DFT (PBEsol) predicts that a neutral Zn vacancy (next to 4 Ir and 8 Zn) in Ir2CuZn5 [I4/mmm] (32-atom cell) has a density of states within about 0.4 eV of the Fermi level of 0.335 states/eV per atom.